formula, space group, case, theory, remark, result, expt.
BaSrCu, I4mm, -, PET-MAD-S 1.6 (machine-learned potential), -, incompressibility 19 GPa, -
Sc5InGaN7, R3m, -, r²SCAN, doubtful, c-axis κ_lat at 300 K 5.516 W/(m K), -
Sc₂S, No. 194, -, PET-MAD-S 1.6 (machine-learned potential), -, cell volume per atom 20.7 Å³ per atom, -
BiBa₂Na₂Sb, No. 115, -, r²SCAN, doubtful, harmonic average of the effective mass of holes over crystal directions 1.102 mₑ, -
InHf₃B, No. 221, -, optPBE-vdW, -, incompressibility 125 GPa, -
AuHf₃, No. 223, -, r²SCAN, -, E_form -0.30 eV/atom, -
ordered CoNiAs₀.₂₅P₀.₇₅, No. 107, at 2.5 GPa, PBEsol, without LO-TO splitting, highest-frequency Γ mode without LO–TO splitting 482 cm-1, -
AlN, No. 216, at 16 GPa, r²SCAN, -, length of lattice vector a 4.272 Å; D_calc 3.493 g/cm3; mean distance to the closest neighbouring atom 1.850 Å; minimum first-shell coordination distance d_min of N 1.850 Å; longest N–neighbour distance in the first coordination sphere 1.850 Å; volume change -6.413 %, "AlN (P63mc) at ambient pressure: density = 3.28 g/cm³ (substrate ceramic); AlN (zincblende, F-43m) at ambient pressure: a = 4.37 Å"
SnGaAlMgAs₄, No. 82, at 4 GPa, PBEsol, -, computed energy band gap 1.02 eV, -
CuPt₂Zr, No. 139, -, r²SCAN, -, electronic density of states near the Fermi level (within about 0.2 eV) 0.380 states/eV per atom; ⟨vF⟩ 5.644 10⁵ m/s, -
Au2AgCuIn2, P-4m2, -, LDA, -, computed energy band gap 0.00 eV, -
ZrYSb, No. 129, -, HSE06, without LO-TO splitting, highest-frequency Γ mode without LO–TO splitting 242 cm-1, -